Simulation summary

crystal, system, method, remark, isotropic Si-29 hyperfine coupling of the atom with the most spin (charge state -1) [MHz]
a Si vacancy near the interface of nitrided SiO2 on Si(110), "2.7 Å into the Si from interface 1, at a site bonded to 4 Si", HSE06 hybrid DFT, one site in one model; this method missed its lab check, -388.0